Simulation summary

crystal; case; method; remark; result
TiN(111), with a full layer of O in the places of the next N, and H on one O in three; "F atom (in F4S, which has no bond to the surface; bonded to S; accepting an H bond from O; one of 2 alike) of reacted SF6 (split into F4S (with no bond to the surface) and 2 × F (on Ti)), coverage 1.08 per nm²"; r2SCAN+rVV10; "an idealized termination; other products may be lower"; "r(F-S) 1.76 Å; H···A hydrogen-bond length (accepted from O) 1.76 Å; Δz above the uppermost heavy atom of the adsorbate-free surface 2.5 Å"
O(2×2)/Ru(0001) surface with hcp-site O at 1/4 ML coverage; "F atom (in F3S, which has no bond to the surface; bonded to S; one of 3 alike) of reacted SF6 (split into F3S (with no bond to the surface) and 3 × F (on Ru)), adsorbate coverage of 0.99 per nm²"; r2SCAN+rVV10; other products may be lower; "r(F-S) 1.57 Å; Δz above the uppermost heavy atom of the adsorbate-free surface 3.0 Å"
CoSi2(111) (bare, Si-Co-Si termination); "F atom (in F3S; bonded to S; one of 3 alike) of reacted SF6 (split into F3S (on Co) and 3 × F (on Si)), adsorbate coverage of 0.91 per nm²"; r2SCAN+rVV10; other products may be lower; "r(F-S) 1.57 Å; Δz above the uppermost heavy atom of the adsorbate-free surface 2.8 Å"